Calculated properties

Calculations on orthorhombic silver indium selenide AgIn<sub>3</sub>Se<sub>5</sub> [C222, #21] with r2SCAN+rVV10 yield a net magnetic moment of 0.00 μB/atom. With DFT (r2SCAN), we obtain for hexagonal zirconium tin sulfide Zr<sub>5</sub>Sn<sub>3</sub>S [P6<sub>3</sub>/mcm, #193] a net magnetic moment of 0.00 μB/atom. With r2SCAN+rVV10, we obtain for K2SnTe5 [I4/mcm] a net magnetic moment of 0.00 μB/atom. Calculations on hexagonal CaEr<sub>2</sub>Hg<sub>6</sub> intermetallic [P6/mmm, #191] with DFT (r2SCAN) (remark: 4f moments left out; the magnetic order is undecided) yield a net magnetic moment of 0.04 μB/atom. With optB86b-vdW, we obtain for monoclinic Zr<sub>4</sub>HI<sub>5</sub> [C2/m, #12] a net magnetic moment of 0.00 μB/atom. With r2SCAN+rVV10, we obtain for rhombohedral HgTl<sub>3</sub> intermetallic [R-3m, #166] a net magnetic moment of 0.00 μB/atom. Calculations on orthorhombic magnesium zinc rhenium nitride Mg<sub>2</sub>ZnReN<sub>4</sub> [Pmn2<sub>1</sub>, #31] with DFT (r2SCAN) yield a net magnetic moment of 0.00 μB/atom. With r2SCAN+rVV10, we obtain for cubic Ba<sub>2</sub>Pt intermetallic [Fm-3m, #225] a net magnetic moment of 0.00 μB/atom. With r2SCAN+rVV10, we obtain for rhombohedral thorium lead antimonide Th<sub>2</sub>PbSb [R-3m, #166] a net magnetic moment of 0.00 μB/atom. With DFT (r2SCAN), we obtain for orthorhombic CuSi<sub>4</sub>P<sub>3</sub> [Amm2, #38] a net magnetic moment of 0.00 μB/atom. Calculations on LaOsSi [P213] with DFT (r2SCAN) yield a net magnetic moment of 0.00 μB/atom. Calculations on cubic Hf<sub>2</sub>ReRh intermetallic [Fm-3m, #225] with DFT-PBEsol yield a net magnetic moment of 0.00 μB/atom. With DFT (r2SCAN), we obtain for orthorhombic palladium silver gold hydride Pd<sub>2</sub>AgAuH<sub>2</sub> [Cmmm, #65] a net magnetic moment of 0.00 μB/atom. Calculations on K3TaS4 [I-43m] with DFT (r2SCAN) yield a net magnetic moment of 0.00 μB/atom. With DFT (r2SCAN), we obtain for hexagonal Os<sub>6</sub>RhIr intermetallic [P-6m2, #187] a net magnetic moment of 0.00 μB/atom. Calculations on trigonal silver scandium sulfide AgScS<sub>2</sub> [P3<sub>1</sub>21, #152] with DFT (r2SCAN) yield a net magnetic moment of 0.00 μB/atom. Calculations on orthorhombic potassium copper vanadium sulfide KCu<sub>2</sub>VS<sub>4</sub> [Ama2, #40] with r2SCAN+rVV10 yield a net magnetic moment of 0.00 μB/atom. With optB86b-vdW, we obtain for rhombohedral potassium palladium selenide KPd<sub>2</sub>Se<sub>3</sub> [R-3m, #166] a net magnetic moment of 0.00 μB/atom. Calculations on orthorhombic SrCu<sub>2</sub> intermetallic [Imma, #74] with DFT (r2SCAN) yield a net magnetic moment of 0.00 μB/atom. Calculations on triclinic H<sub>20</sub>Si<sub>17</sub>O<sub>7</sub>F<sub>14</sub> [P1, #1] with r2SCAN+rVV10 yield a net magnetic moment of 0.00 μB/atom. Calculations on triclinic BaGa<sub>2</sub>GeSe<sub>6</sub> [P1, #1] with DFT (r2SCAN) yield a net magnetic moment of 0.00 μB/atom. Calculations on rhombohedral ordered K<sub>0.5</sub>Na<sub>0.5</sub>Cl [R-3m, #166] with r2SCAN+rVV10 yield a net magnetic moment of 0.00 μB/atom. With DFT-PBE, we obtain for tetragonal MgPt<sub>2</sub>In<sub>4</sub> intermetallic [P4/mmm, #123] a net magnetic moment of 0.00 μB/atom. With DFT (r2SCAN), we obtain for tetragonal lithium bismuth platinum oxide LiBiPt<sub>2</sub>O<sub>4</sub> [P4/nmm, #129] a net magnetic moment of 0.00 μB/atom.